CaTi2F10 (C2); r²SCAN (remark: has imaginary modes; without LO-TO splitting); highest phonon wavenumber at q = 0 (without LO–TO splitting): 721 cm-1
RbGdO2 (R-3m); r²SCAN (remark: without LO-TO splitting); highest phonon wavenumber at q = 0 (without LO–TO splitting): 463 cm-1
Sr2LaSbO6 (P21/c); r²SCAN (remark: without LO-TO splitting); highest phonon wavenumber at q = 0 (without LO–TO splitting): 699 cm-1
Na2Zn2Si2O7 (Ama2); r²SCAN (remark: without LO-TO splitting); highest phonon wavenumber at q = 0 (without LO–TO splitting): 1022 cm-1
MnCoSb (Fm-3m); r²SCAN (remark: without LO-TO splitting); highest phonon wavenumber at q = 0 (without LO–TO splitting): 282 cm-1
Ca2MgSbN (P4/mmm); r²SCAN (remark: has imaginary modes; without LO-TO splitting); highest phonon wavenumber at q = 0 (without LO–TO splitting): 443 cm-1
bismuth ruthenate pyrochlore; r²SCAN (remark: has imaginary modes; without LO-TO splitting); highest phonon wavenumber at q = 0 (without LO–TO splitting): 664 cm-1
K3NaSn3Se8 (P4/nbm); r2SCAN+rVV10 (remark: without LO-TO splitting); highest phonon wavenumber at q = 0 (without LO–TO splitting): 267 cm-1